Calculated properties

We ran ωB97X-D3(BJ) on the gas-phase protolysis Ga(CH3)F2 + HF → GaF3 + CH4 and found that its entropy of reaction at 298 K and 1 bar is -20.0 J/(mol K) and its ΔZPE_rxn is 4.1 kJ/mol.

When the formation of [Cu(C2H5)(acac)I] from [Cu(acac)] and CH3CH2I by gas-phase oxidative addition (acac: acetylacetonate) is calculated with ωB97X-D3(BJ), the entropy of reaction at 298 K and 1 bar is -169.1 J/(mol K) and the ΔZPE_rxn is 3.6 kJ/mol.

When the gas-phase reaction ScBr3 + CH3SH → Sc(CH3S)Br2 + HBr is calculated with ωB97X-D3(BJ), the entropy of reaction at 298 K and 1 bar is -6.9 J/(mol K) and the ΔZPE_rxn is -5.8 kJ/mol.

When the gas-phase protolysis Ru(acac)3 + HCl → Ru(acac)2Cl + Hacac (Hacac: acetylacetone (enol), acac: acetylacetonate) is calculated with ωB97X-D3(BJ), the entropy of reaction at 298 K and 1 bar is 58.0 J/(mol K) and the ΔZPE_rxn is 9.6 kJ/mol.

We ran ωB97X-D3(BJ) on the gas-phase protolysis Ti(NH2)2CpCl + NH3 → Ti(NH2)3Cp + HCl and found that its entropy of reaction at 298 K and 1 bar is -2.1 J/(mol K) and its ΔZPE_rxn is -9.2 kJ/mol.

We ran ωB97X-D3(BJ) on the homogeneous gas reaction in which WH(CH3)5 and SiH4 swap ligands to yield WH2(CH3)4 and SiH3CH3 and found that its entropy of reaction at 298 K and 1 bar is 25.3 J/(mol K) and its ΔZPE_rxn is 1.8 kJ/mol.

We ran PBE0-D3(BJ) on the gas-phase reaction Cu(P(CH3)3)Cp → Cu(P(CH3)3) + Cp (remark: not checked against measurements) and found that its reaction entropy at 298 K and 1 bar is 189 J/(mol K).

When the protolytic cleavage of a ligand from InF3 by (CH3)2NNH2 yielding In(CH3N(CH3)NH)F2 and HF in the gas phase is calculated with ωB97X-D3(BJ), the entropy of reaction at 298 K and 1 bar is -19.5 J/(mol K) and the ΔZPE_rxn is -8.7 kJ/mol.

We ran ωB97X-D3(BJ) on the gas-phase reaction TaF5 + CH3SH → Ta(CH3S)F4 + HF and found that its entropy of reaction at 298 K and 1 bar is -11.8 J/(mol K) and its ΔZPE_rxn is 0.8 kJ/mol.

We ran ωB97X-D3(BJ) on the gas-phase abstraction Ni(EtCp)2 + CH3 → Ni(cyclo[C(CHCH3)CHCHCHCH])(EtCp) + CH4 and found that its entropy of reaction at 298 K and 1 bar is -17.1 J/(mol K) and its ΔZPE_rxn is 8.8 kJ/mol.

When the gas-phase reaction AlF3 + PH3 → Al(PH2)F2 + HF is calculated with ωB97X-D3(BJ), the entropy of reaction at 298 K and 1 bar is 12.1 J/(mol K) and the ΔZPE_rxn is 0.6 kJ/mol.

When the gas-phase protolysis Ga(CH3)3 + (CH3)2NNH2 → Ga(CH3N(CH3)NH)(CH3)2 + CH4 is calculated with ωB97X-D3(BJ), the entropy of reaction at 298 K and 1 bar is -36.7 J/(mol K) and the ΔZPE_rxn is -2.4 kJ/mol.

When the gas-phase ligand exchange Ni(acac)2 + AlH(CH3)2 → NiH(acac) + Al(acac)(CH3)2 (acac: acetylacetonate) is calculated with ωB97X-D3(BJ) (remark: a ground state's spin is unsure), the entropy of reaction at 298 K and 1 bar is -4.0 J/(mol K) and the ΔZPE_rxn is 2.2 kJ/mol.

We ran ωB97X-D3(BJ) on the gas-phase oxygen transfer Ir(EtCp)(CO) + N2O → IrO(EtCp)(CO) + N2 and found that its entropy of reaction at 298 K and 1 bar is -24.3 J/(mol K) and its ΔZPE_rxn is -4.0 kJ/mol.

We ran ωB97X-D3(BJ) on the formation of SiH3N(CH2)(CH3) and HBr from SiH3N(CH3)2 and a free Br atom via gas-phase abstraction and found that its entropy of reaction at 298 K and 1 bar is 35.4 J/(mol K) and its ΔZPE_rxn is -20.5 kJ/mol.

We ran ωB97X-D3(BJ) on the gas-phase protolysis Ti(CH3O)2F2 + CH3OH → Ti(CH3O)3F + HF and found that its entropy of reaction at 298 K and 1 bar is -30.6 J/(mol K) and its ΔZPE_rxn is -6.2 kJ/mol.

We ran ωB97X-D3(BJ) on the homogeneous gas reaction in which Rh(CH2CHCH2)(CO)2 and GeH4 swap ligands to yield RhH(CO)2 and GeH3CH2CHCH2 and found that its entropy of reaction at 298 K and 1 bar is 62.7 J/(mol K) and its ΔZPE_rxn is -2.2 kJ/mol.

When the gas-phase abstraction Cu(dmap)2 + OH → Cu(CH3N(CH2)CH2CH(CH3)O)(dmap) + H2O (dmap: 1-dimethylamino-2-propoxide) is calculated with ωB97X-D3(BJ), the entropy of reaction at 298 K and 1 bar is 3.7 J/(mol K) and the ΔZPE_rxn is 2.3 kJ/mol.

We ran ωB97X-D3(BJ) on the gas-phase abstraction reaction of WOF4 with SiH3 to give WOF3 and SiH3F and found that its entropy of reaction at 298 K and 1 bar is 31.3 J/(mol K) and its ΔZPE_rxn is 6.3 kJ/mol.

When Zr(N(CH3)2)4 + Si2H6 → Zr(N(CH3)2)3(SiH3) + SiH3N(CH3)2 (silylation, gas phase) is calculated with ωB97X-D3(BJ), the entropy of reaction at 298 K and 1 bar is 9.6 J/(mol K) and the ΔZPE_rxn is 6.4 kJ/mol.

We ran ωB97X-D3(BJ) on the gas-phase addition MoO2(acac)2 + HCHO → Mo(HCOO)(acac)2(OH) (acac: acetylacetonate) and found that its entropy of reaction at 298 K and 1 bar is -149.6 J/(mol K) and its ΔZPE_rxn is 11.7 kJ/mol.

When the ligand-exchange channel of the gas-phase RhCl3 + SiH3N(CH3)2 reaction leading to Rh(N(CH3)2)Cl2 + SiH3Cl is calculated with ωB97X-D3(BJ) (remark: a ground state's spin is unsure), the entropy of reaction at 298 K and 1 bar is 7.0 J/(mol K) and the ΔZPE_rxn is -2.7 kJ/mol.

We ran ωB97X-D3(BJ) on the homogeneous gas reaction in which SnHCl and AlH3 swap ligands to yield SnH2 and AlH2Cl and found that its entropy of reaction at 298 K and 1 bar is 1.6 J/(mol K) and its ΔZPE_rxn is -0.8 kJ/mol.

When the gas-phase ligand exchange TiCpCl3 + AlCl3 → TiCl4 + AlCpCl2 is calculated with ωB97X-D3(BJ), the entropy of reaction at 298 K and 1 bar is 1.4 J/(mol K) and the ΔZPE_rxn is -2.5 kJ/mol.